Calculated properties

According to GLLB-SC, Hf5SSe9 [Cm] has a hole effective mass (harmonic mean over directions) of 0.606 m_e. At the r²SCAN level, Cu substituting for Zn in CdZnO2 [I-42d] (1 in 8) (remark: doubtful: the run may have ended in a false, metastable or unconverged electronic or spin state) shows a substitution energy E_sub of 2.65 eV.